Relaxed structures from a DFT study of Ge on As's site at the Ga core of the perfect 60° dislocation in GaAs (F-43m)

They can include metastable forms and reference structures, such as a clean host or a free molecule. Learned potentials proposed many of the starting structures, and made any amorphous part.

The defect in the dipole's cell (As287Ga288Ge, charge -1), relaxed in r2SCAN:
576
Lattice="18.9511 -19.7375 -0.8986 22.6495 19.7375 0.508 0 0 16.0337" pbc="T T T"
As 24.825 -0.434 -0.228
As 23.017 -3.707 0.012
Ga 18.336 -2.877 -0.002
Ga 25.323 -2.868 0.014
Ga 23.182 -6.17 0.141
As 16.101 -3.753 0.086
As 20.646 -16.86 0.211
Ga 23.025 -16.026 0.208
As 23.189 -13.558 0.237
As 25.606 -10.275 0.231
Ga 20.928 -9.451 0.223
As 20.875 -6.99 0.163
As 27.959 -6.922 0.207
Ga 16.268 -6.192 0.224
As 30.339 -3.436 0.189
Ga 16.125 -16.034 0.27
As 16.277 -13.579 0.328
Ga 25.554 -12.767 0.252
Ga 18.581 -12.739 0.267
As 18.625 -10.283 0.268
Ga 27.954 -9.442 0.271
Ga 30.304 -5.995 0.273
Ga 14.07 -9.478 0.387
As 14.012 -7.056 0.391
Ga 11.643 -3.018 0.418
As 11.138 -0.644 0.387
As 11.787 -10.287 0.513
Ga 32.882 -2.74 0.495
Ga 9.472 -6.37 0.623
As 7.161 -7.05 0.727
As 9.47 -3.987 0.746
As 40.427 -0.436 0.665
As 33.505 -0.317 0.738
Ga 35.916 0.447 0.695
As 36.463 2.871 0.839
Ga 5.169 -2.854 0.878
Ga 1.197 0.441 1.049
Ga 32.139 3.972 1.009
Ga 34.444 7.045 0.962
As 5.709 -0.438 1.075
Ga 8.133 0.33 1.07
As 8.821 2.743 1.139
As 29.903 3.111 1.144
As 32.132 6.36 1.061
As 11.315 6.001 1.25
Ga 27.555 7.078 1.241
Ga 29.811 10.28 1.166
Ga 11.357 3.45 1.265
Ga 13.654 6.923 1.326
As 13.659 9.444 1.275
As 27.522 9.498 1.258
Ga 16.014 10.259 1.349
Ga 25.326 13.595 1.341
Ga 25.441 3.751 1.412
As 18.414 6.144 1.407
As 25.308 6.193 1.354
Ga 20.714 7.038 1.404
Ge 20.669 9.444 1.376
Ga 22.924 10.267 1.35
As 23.041 12.734 1.382
As 16.071 12.754 1.355
Ga 18.439 13.546 1.397
As 25.507 16.046 1.421
As 14.443 -0.548 1.543
As 16.248 2.828 1.462
As 23.21 2.86 1.504
Ga 18.548 3.692 1.49
As 18.622 16.018 1.459
Ga 20.996 16.861 1.467
As 21.364 -0.438 1.75
Ga 16.671 0.385 1.667
Ga 23.62 0.427 1.731
As 28.275 -0.357 1.774
As 19.521 -3.715 2.025
Ga 21.796 -2.877 1.986
As 26.606 -3.657 2.063
Ga 14.931 -2.93 2.073
Ga 28.951 -2.77 2.121
Ga 30.27 0.906 2.069
Ga 19.538 -16.022 2.224
Ga 22.04 -12.733 2.242
As 22.093 -10.267 2.229
Ga 24.424 -9.453 2.225
As 17.422 -7.012 2.228
As 24.39 -6.976 2.161
Ga 19.699 -6.168 2.159
Ga 26.718 -6.137 2.186
As 17.202 -16.881 2.26
As 19.71 -13.563 2.264
Ga 15.182 -12.727 2.347
As 29.117 -10.32 2.294
Ga 17.485 -9.457 2.277
As 31.479 -6.889 2.308
As 15.201 -10.293 2.376
Ga 12.869 -6.264 2.414
As 12.749 -3.853 2.401
Ga 10.639 -9.52 2.54
Ga 33.862 -6.129 2.452
As 34.017 -3.64 2.506
As 10.613 -7.122 2.599
Ga 36.456 -2.863 2.569
As 36.972 -0.43 2.687
Ga 39.354 0.421 2.678
Ga 6.07 -6.209 2.756
Ga 8.459 -3.095 2.794
Ga 32.573 0.731 2.786
As 6.158 -3.777 2.856
Ga 35.464 3.792 2.863
As 35.541 6.214 2.944
As 2.27 -0.415 3.048
As 33.174 3.088 2.981
As 9.049 -0.728 3.096
Ga 4.647 0.435 3.078
As 5.204 2.863 3.108
Ga 7.652 3.619 3.138
Ga 30.994 7.117 3.089
As 30.966 9.518 3.147
Ga 28.759 3.907 3.165
As 7.759 6.111 3.162
As 28.717 6.313 3.227
Ga 10.139 6.888 3.233
As 12.667 2.705 3.307
As 24.121 9.464 3.339
Ga 19.534 10.245 3.336
Ga 12.489 10.315 3.257
Ga 26.393 10.301 3.286
As 26.425 12.74 3.327
Ga 13.144 0.235 3.424
As 26.597 2.915 3.422
Ga 14.989 3.639 3.421
As 14.881 6.124 3.354
As 21.879 6.148 3.404
Ga 17.213 6.975 3.386
Ga 24.149 7.017 3.363
As 17.181 9.451 3.373
As 19.566 12.725 3.411
Ga 21.894 13.555 3.385
Ga 24.428 16.887 3.44
As 19.768 2.86 3.518
Ga 22.045 3.709 3.499
As 22.096 16.019 3.462
As 17.899 -0.445 3.719
Ga 20.158 0.417 3.712
Ga 27.043 0.501 3.725
As 24.824 -0.433 3.78
As 23.017 -3.707 4.02
Ga 18.336 -2.877 4.007
Ga 25.323 -2.868 4.022
Ga 23.182 -6.17 4.149
As 16.101 -3.753 4.095
As 20.645 -16.859 4.22
Ga 23.025 -16.026 4.216
As 23.189 -13.558 4.245
As 25.606 -10.275 4.239
Ga 20.928 -9.451 4.231
As 20.875 -6.99 4.172
As 27.959 -6.922 4.215
Ga 16.268 -6.192 4.232
As 30.338 -3.436 4.198
Ga 16.125 -16.034 4.278
As 16.277 -13.579 4.336
Ga 25.554 -12.767 4.261
Ga 18.581 -12.739 4.275
As 18.624 -10.283 4.276
Ga 27.953 -9.442 4.279
Ga 30.303 -5.994 4.28
Ga 14.07 -9.478 4.396
As 14.013 -7.057 4.4
Ga 11.644 -3.017 4.427
As 11.138 -0.643 4.396
As 11.787 -10.286 4.521
Ga 32.881 -2.74 4.503
Ga 9.473 -6.369 4.632
As 7.162 -7.05 4.735
As 40.427 -0.435 4.675
As 33.504 -0.317 4.746
Ga 35.916 0.447 4.703
As 9.471 -3.987 4.755
As 36.463 2.871 4.847
Ga 5.166 -2.86 4.885
Ga 32.139 3.972 5.017
Ga 34.445 7.046 4.97
As 5.707 -0.442 5.083
Ga 8.132 0.328 5.078
Ga 1.197 0.442 5.058
As 8.82 2.741 5.148
As 32.133 6.36 5.069
As 29.904 3.112 5.152
Ga 29.819 10.28 5.177
Ga 11.357 3.45 5.273
As 11.314 6 5.259
Ga 13.653 6.922 5.333
Ga 27.56 7.076 5.25
As 13.649 9.443 5.288
As 27.532 9.495 5.27
Ga 22.968 10.269 5.349
Ga 25.325 13.582 5.346
Ga 25.445 3.747 5.422
As 18.41 6.158 5.411
As 25.313 6.189 5.359
Ga 20.721 6.991 5.401
As 20.659 9.45 5.385
Ga 15.997 10.264 5.353
As 23.024 12.732 5.385
As 16.065 12.758 5.364
Ga 18.428 13.562 5.402
As 25.5 16.037 5.429
As 16.256 2.838 5.469
As 23.215 2.853 5.516
Ga 18.559 3.695 5.496
As 18.619 16.028 5.472
Ga 20.996 16.863 5.474
As 14.447 -0.542 5.552
Ga 16.675 0.391 5.675
Ga 23.623 0.421 5.743
As 21.365 -0.439 5.758
As 28.276 -0.357 5.782
As 19.521 -3.715 6.033
Ga 21.796 -2.878 5.994
As 26.606 -3.657 6.071
Ga 14.933 -2.926 6.081
Ga 28.951 -2.77 6.13
Ga 30.27 0.906 6.074
Ga 19.537 -16.022 6.232
As 22.092 -10.267 6.238
Ga 24.423 -9.453 6.233
As 17.422 -7.011 6.237
As 24.389 -6.976 6.17
Ga 19.7 -6.168 6.168
Ga 26.718 -6.137 6.194
As 17.201 -16.881 6.269
As 19.71 -13.562 6.272
Ga 22.04 -12.733 6.25
As 29.114 -10.32 6.304
Ga 17.485 -9.457 6.285
As 31.476 -6.888 6.317
Ga 15.183 -12.726 6.355
As 15.202 -10.292 6.384
Ga 12.871 -6.263 6.422
As 12.751 -3.85 6.41
Ga 10.643 -9.519 6.55
Ga 33.857 -6.125 6.461
As 34.015 -3.637 6.515
As 10.615 -7.121 6.608
Ga 36.453 -2.857 6.58
As 36.97 -0.426 6.698
Ga 39.354 0.422 6.687
Ga 6.071 -6.21 6.763
Ga 8.458 -3.096 6.802
Ga 32.572 0.732 6.794
As 6.157 -3.778 6.864
Ga 35.465 3.793 6.871
As 33.174 3.087 6.989
As 35.541 6.215 6.952
As 9.048 -0.729 7.105
As 2.269 -0.417 7.056
Ga 4.647 0.434 7.086
As 5.203 2.862 7.117
Ga 7.652 3.618 7.146
Ga 30.997 7.117 7.098
Ga 28.762 3.905 7.175
As 7.758 6.111 7.171
As 28.72 6.312 7.236
Ga 10.139 6.888 7.242
As 30.971 9.518 7.158
As 12.669 2.707 7.315
Ga 12.484 10.316 7.269
Ga 26.393 10.302 7.286
As 26.423 12.74 7.336
Ga 13.144 0.236 7.433
As 26.6 2.914 7.431
Ga 14.992 3.639 7.43
As 14.881 6.124 7.362
As 21.884 6.161 7.418
Ga 17.213 6.969 7.402
Ga 24.162 7.008 7.369
As 17.181 9.446 7.369
As 24.112 9.457 7.353
Ga 19.518 10.257 7.387
As 19.569 12.728 7.406
Ga 21.9 13.557 7.399
Ga 24.429 16.885 7.449
As 19.769 2.861 7.528
Ga 22.044 3.708 7.5
As 22.095 16.019 7.469
As 17.9 -0.443 7.728
Ga 20.161 0.416 7.72
Ga 27.046 0.499 7.734
As 24.827 -0.435 7.79
As 23.017 -3.707 8.029
Ga 18.337 -2.876 8.015
Ga 25.324 -2.87 8.032
As 16.102 -3.752 8.103
As 20.645 -16.86 8.228
Ga 23.024 -16.027 8.224
As 25.603 -10.276 8.248
Ga 20.928 -9.45 8.24
As 20.875 -6.99 8.18
As 27.958 -6.922 8.223
Ga 16.269 -6.191 8.241
Ga 23.182 -6.17 8.158
As 30.337 -3.435 8.206
Ga 16.125 -16.032 8.286
As 16.277 -13.578 8.345
As 23.189 -13.559 8.254
Ga 25.553 -12.767 8.269
Ga 18.581 -12.738 8.284
As 18.625 -10.283 8.285
Ga 27.949 -9.442 8.287
Ga 30.301 -5.994 8.289
Ga 14.073 -9.477 8.404
As 14.014 -7.056 8.408
Ga 11.644 -3.017 8.435
As 11.138 -0.642 8.404
As 11.79 -10.287 8.53
Ga 32.879 -2.738 8.512
Ga 9.473 -6.369 8.64
As 7.161 -7.05 8.743
As 40.426 -0.437 8.682
Ga 35.914 0.452 8.712
As 9.47 -3.987 8.763
As 33.504 -0.315 8.755
Ga 5.166 -2.86 8.895
As 36.462 2.875 8.856
Ga 32.141 3.97 9.026
Ga 34.446 7.045 8.979
As 5.707 -0.442 9.092
Ga 8.133 0.329 9.087
Ga 1.197 0.44 9.066
As 32.134 6.359 9.078
As 8.822 2.742 9.156
As 29.906 3.108 9.16
Ga 29.815 10.28 9.182
Ga 11.359 3.45 9.282
As 11.316 6.002 9.267
Ga 13.655 6.923 9.344
Ga 27.563 7.075 9.258
As 13.657 9.445 9.292
As 27.524 9.495 9.275
Ga 25.447 3.744 9.43
As 18.408 6.155 9.424
As 25.315 6.188 9.37
Ga 20.718 6.983 9.42
As 20.67 9.443 9.393
Ga 16.007 10.267 9.366
Ga 22.975 10.275 9.368
As 23.025 12.735 9.398
As 16.065 12.758 9.371
Ga 18.429 13.554 9.414
Ga 25.328 13.583 9.358
As 25.5 16.038 9.438
As 16.256 2.837 9.479
As 23.213 2.86 9.521
Ga 18.56 3.691 9.508
As 18.62 16.022 9.476
Ga 20.996 16.861 9.484
As 14.447 -0.542 9.56
Ga 16.676 0.39 9.684
Ga 23.622 0.423 9.749
As 21.365 -0.439 9.767
As 28.277 -0.358 9.791
As 19.521 -3.714 10.042
Ga 21.797 -2.878 10.003
As 26.607 -3.659 10.08
Ga 14.933 -2.926 10.089
Ga 28.951 -2.771 10.139
Ga 30.271 0.904 10.089
Ga 19.537 -16.022 10.24
As 22.092 -10.267 10.246
Ga 24.423 -9.453 10.242
As 17.422 -7.011 10.245
As 24.39 -6.977 10.179
Ga 19.7 -6.168 10.176
Ga 26.718 -6.139 10.203
As 17.201 -16.881 10.277
As 19.71 -13.563 10.28
Ga 22.04 -12.733 10.258
As 29.114 -10.32 10.309
Ga 17.485 -9.457 10.294
As 31.476 -6.888 10.324
Ga 15.183 -12.726 10.364
As 15.202 -10.292 10.394
Ga 12.871 -6.262 10.43
As 12.751 -3.85 10.418
Ga 33.857 -6.125 10.473
As 34.015 -3.637 10.522
Ga 10.642 -9.519 10.556
As 10.615 -7.121 10.616
Ga 36.452 -2.858 10.586
As 36.97 -0.426 10.703
Ga 39.353 0.422 10.695
Ga 6.07 -6.21 10.773
Ga 8.458 -3.096 10.81
Ga 32.575 0.732 10.804
As 6.157 -3.778 10.874
Ga 35.465 3.793 10.881
As 33.174 3.088 10.999
As 35.541 6.215 10.962
As 9.048 -0.729 11.114
As 2.269 -0.417 11.065
Ga 4.647 0.434 11.094
As 5.203 2.862 11.125
Ga 30.997 7.116 11.105
Ga 7.652 3.618 11.155
Ga 28.763 3.904 11.181
As 7.758 6.111 11.178
As 28.721 6.311 11.244
As 30.97 9.517 11.162
As 12.669 2.707 11.324
Ga 10.139 6.888 11.25
Ga 12.484 10.316 11.274
Ga 26.393 10.302 11.296
As 26.423 12.739 11.347
Ga 13.145 0.236 11.442
As 26.6 2.913 11.44
Ga 14.992 3.639 11.441
As 14.882 6.124 11.372
As 21.884 6.16 11.432
Ga 17.214 6.969 11.419
Ga 24.162 7.007 11.379
As 17.18 9.446 11.38
As 24.113 9.456 11.368
Ga 19.518 10.257 11.398
As 19.569 12.727 11.417
Ga 21.9 13.557 11.417
As 19.768 2.861 11.539
Ga 22.044 3.707 11.51
As 22.095 16.019 11.479
Ga 24.429 16.885 11.459
As 17.9 -0.443 11.736
Ga 20.16 0.416 11.73
Ga 27.045 0.499 11.742
As 24.826 -0.437 11.795
As 23.017 -3.708 12.038
Ga 18.337 -2.876 12.024
Ga 25.324 -2.871 12.039
As 16.102 -3.752 12.112
As 20.645 -16.859 12.236
Ga 23.025 -16.026 12.233
Ga 20.928 -9.451 12.249
As 20.875 -6.99 12.189
As 27.959 -6.922 12.232
Ga 16.269 -6.191 12.249
Ga 23.182 -6.17 12.167
As 30.338 -3.436 12.215
Ga 16.125 -16.034 12.295
As 23.189 -13.558 12.262
Ga 25.554 -12.767 12.277
Ga 18.581 -12.739 12.292
As 18.625 -10.283 12.293
As 25.606 -10.275 12.256
Ga 27.954 -9.442 12.296
Ga 30.303 -5.995 12.299
As 16.277 -13.579 12.354
Ga 14.07 -9.477 12.413
As 14.013 -7.056 12.417
Ga 11.644 -3.016 12.443
As 11.138 -0.642 12.412
As 11.787 -10.286 12.538
Ga 32.881 -2.74 12.522
Ga 9.473 -6.369 12.648
As 40.427 -0.435 12.69
Ga 35.916 0.447 12.721
As 7.163 -7.05 12.752
As 9.471 -3.987 12.771
As 33.505 -0.317 12.764
Ga 5.165 -2.86 12.904
As 36.463 2.871 12.865
Ga 32.14 3.972 13.035
Ga 34.445 7.046 12.988
As 5.707 -0.442 13.1
Ga 8.132 0.328 13.095
Ga 1.197 0.442 13.074
As 32.133 6.36 13.087
As 8.82 2.741 13.164
As 29.904 3.113 13.17
Ga 29.819 10.28 13.187
Ga 11.357 3.45 13.29
As 11.314 6 13.275
Ga 27.561 7.075 13.265
As 13.649 9.443 13.296
As 27.532 9.495 13.279
Ga 25.445 3.746 13.437
As 18.41 6.158 13.438
As 25.314 6.189 13.381
Ga 13.652 6.922 13.354
Ga 20.721 6.991 13.438
As 20.66 9.45 13.4
Ga 15.996 10.264 13.378
Ga 22.969 10.268 13.387
As 23.023 12.731 13.412
As 16.065 12.757 13.379
Ga 18.428 13.56 13.428
Ga 25.324 13.582 13.37
As 25.5 16.037 13.448
As 16.255 2.838 13.488
As 23.215 2.853 13.526
Ga 18.559 3.695 13.52
As 18.619 16.027 13.481
Ga 20.996 16.863 13.494
As 14.446 -0.542 13.569
Ga 16.675 0.39 13.693
As 21.365 -0.44 13.776
As 28.276 -0.357 13.8
Ga 23.623 0.42 13.755
Ga 21.796 -2.879 14.011
As 19.521 -3.715 14.05
As 26.606 -3.657 14.089
Ga 14.933 -2.927 14.098
Ga 28.952 -2.771 14.148
Ga 30.27 0.906 14.091
Ga 19.538 -16.022 14.249
As 24.39 -6.977 14.187
Ga 19.7 -6.169 14.185
Ga 26.718 -6.138 14.212
As 17.202 -16.881 14.286
As 19.711 -13.563 14.289
Ga 22.04 -12.733 14.267
As 22.093 -10.267 14.255
As 29.117 -10.32 14.319
Ga 17.485 -9.457 14.302
Ga 24.424 -9.453 14.25
As 17.422 -7.012 14.254
As 31.479 -6.889 14.333
Ga 15.182 -12.727 14.372
As 15.201 -10.293 14.402
Ga 12.87 -6.263 14.439
As 12.75 -3.85 14.426
Ga 33.862 -6.129 14.482
As 34.018 -3.64 14.532
Ga 10.639 -9.519 14.566
As 10.614 -7.121 14.625
Ga 36.456 -2.863 14.597
As 36.972 -0.43 14.713
Ga 39.354 0.421 14.704
Ga 6.07 -6.209 14.78
Ga 8.459 -3.096 14.818
Ga 32.572 0.731 14.812
As 6.157 -3.777 14.882
Ga 35.464 3.792 14.889
As 33.174 3.087 15.007
As 35.541 6.214 14.97
As 9.047 -0.728 15.122
As 2.269 -0.415 15.072
Ga 4.647 0.435 15.103
As 5.204 2.863 15.133
Ga 30.995 7.117 15.115
Ga 7.652 3.619 15.163
Ga 28.759 3.907 15.192
As 7.759 6.111 15.187
As 30.967 9.519 15.172
As 12.667 2.705 15.332
As 28.717 6.313 15.254
Ga 10.139 6.888 15.259
Ga 12.489 10.314 15.285
Ga 26.394 10.301 15.297
Ga 13.143 0.235 15.449
As 26.597 2.916 15.449
Ga 14.988 3.638 15.449
As 14.881 6.123 15.38
As 21.88 6.149 15.446
Ga 17.212 6.975 15.434
Ga 24.149 7.016 15.386
As 17.179 9.45 15.374
As 24.123 9.464 15.382
Ga 19.532 10.239 15.448
As 19.566 12.721 15.414
As 26.425 12.74 15.356
Ga 21.893 13.554 15.432
As 19.768 2.86 15.548
Ga 22.045 3.708 15.51
As 22.096 16.019 15.486
Ga 24.428 16.887 15.468
As 17.899 -0.445 15.745
Ga 20.158 0.417 15.737
Ga 27.044 0.502 15.75
